Calculated properties

Within the Boltzmann equation for a metal (on r2SCAN's electron-phonon coupling, with PBEsol's spin-orbit correction), Mg₄NiPt (space group I422) (spin-orbit: if heavy) is found to have a phonon-limited electrical resistivity at room temperature (r2SCAN, including any spin-orbit correction) of 13.07 μΩ cm, a phonon-limited resistivity at room temperature along the most conductive direction (r2SCAN, with any spin-orbit correction) of 11.08 μΩ cm, a resistivity anisotropy ρ_max/ρ_min (r2SCAN, with any spin-orbit correction) of 1.84, a r2SCAN electron mean free path at room temperature, including any spin-orbit correction of 15.6 nm, an electron mean free time in the Drude model at room temperature of 25.3 fs and a r2SCAN resistivity of a square wire of width 8 nm at room temperature, including any spin-orbit correction of 34.8 μΩ cm. Within the Boltzmann equation for a metal (on r2SCAN's electron-phonon coupling, with PBEsol's spin-orbit correction), Ca₂Lu₃N₄ (space group R3̄m) (spin-orbit: if heavy) is found to have a phonon-limited electrical resistivity at room temperature (r2SCAN, including any spin-orbit correction) of 9.76 μΩ cm, a phonon-limited resistivity at room temperature along the most conductive direction (r2SCAN, with any spin-orbit correction) of 6.52 μΩ cm, a resistivity anisotropy ρ_max/ρ_min (r2SCAN, with any spin-orbit correction) of 194.95, a r2SCAN electron mean free path at room temperature, including any spin-orbit correction of 73.5 nm, a r2SCAN Drude scattering time τ of electrons at room temperature, including any SOC correction of 130.6 fs and a r2SCAN resistivity of a square wire of width 8 nm at room temperature, including any spin-orbit correction of 36.4 μΩ cm. Within the Boltzmann equation for a metal (on r2SCAN's electron-phonon coupling, with PBEsol's spin-orbit correction), VWMo (space group P3m1) (spin-orbit: if heavy) is found to have a phonon-limited electrical resistivity at room temperature (r2SCAN, including any spin-orbit correction) of 5.39 μΩ cm, a phonon-limited resistivity at room temperature along the most conductive direction (r2SCAN, with any spin-orbit correction) of 4.62 μΩ cm, a resistivity anisotropy ρ_max/ρ_min (r2SCAN, with any spin-orbit correction) of 1.27, a r2SCAN electron mean free path at room temperature, including any spin-orbit correction of 17.1 nm, a r2SCAN Drude scattering time τ of electrons at room temperature, including any SOC correction of 21.1 fs and a r2SCAN resistivity of a square wire of width 8 nm at room temperature, including any spin-orbit correction of 11.3 μΩ cm. ScGeTe (space group P4/nmm) (spin-orbit: if heavy) was studied in the Boltzmann equation for a metal (on r2SCAN's electron-phonon coupling, with PBEsol's spin-orbit correction), where its phonon-limited electrical resistivity at room temperature (r2SCAN, including any spin-orbit correction) equals 34.83 μΩ cm, its phonon-limited resistivity at room temperature along the most conductive direction (r2SCAN, with any spin-orbit correction) equals 27.21 μΩ cm, its resistivity anisotropy ρ_max/ρ_min (r2SCAN, with any spin-orbit correction) equals 2.91, its r2SCAN electron mean free path at room temperature, including any spin-orbit correction equals 4.3 nm, its electron mean free time in the Drude model at room temperature equals 5.3 fs and its r2SCAN resistivity of a square wire of width 8 nm at room temperature, including any spin-orbit correction equals 42.6 μΩ cm.